| Crystal | Symmetry | Theory | Remark | Result |
|---|---|---|---|---|
| ScPd4ZnGa2 | P4/mmm | MACE-MPA-0 (machine-learned potential) | doubtful: it relaxed to a cell whose proportions differ from the given one's by over 8% | formation energy -0.71 eV atom⁻¹ |
| monoclinic InBiS2 | P2/c, monoclinic | LDA | - | D(E) averaged from about 0.2 eV below to about 0.2 eV above E_F 0.141 states/eV per atom |